Calculated properties

Compound; Symmetry; Functional; Width of the uppermost valence-band manifold from G0W0 [eV]
AgIn₂SbTe₂; I4̄m2; G0W0 for the filled bands (from r2SCAN, with r2SCAN's spin-orbit coupling); 6.43